First-principles data

Task: estimate the r2SCAN molecular dynamics result for a recoil event initiated on the indium sublattice of InGaAs2 (ZB with CuAu ordering, 4 As nearest neighbours, 144-atom cell, 0 K, PKA direction ~3° off [-1-1-1], 67° off the nearest-neighbour bond, straight-line miss distance 2.1 Å at the As atom 4.3 Å ahead, single run at 9.09 eV).
Answer: number of vacant As sites left 0.00, number of vacant Ga sites left 0.00, number of vacant In sites left 1, number of atoms left out of place (interstitial, shifted or on another element's site) 1, number of atoms that took a like atom's site 0.00 and final distance of the struck atom from its site 4.9 Å